DFT results

* Ru(0001) (bare) against a-Si₃N₄ terminated by NH₂ at 4.3 per nm² and NH at 4.3 per nm², initial uptake of bis(ethylcyclopentadienyl)ruthenium after the inhibitor C6H6 (100 Pa; a full layer wherever it stays), precursor pressure at the surface 10 Pa: transition-state theory on rev-vdW-DF2//r2SCAN+rVV10 (no better than guessing on published processes) (remark: this method missed its lab check on sticking probabilities; first steps on ideal surfaces, not a film's selectivity; one patch of a glass that a learned potential made; the slab has a lower form; this approach missed its lab check on selectivity; uptake on Ru(0001) is rough; uptake on Si3N4 is rough) decadic logarithm of the uptake rate ratio r(Ru(0001))/r(Si₃N₄) at 150 °C 8.3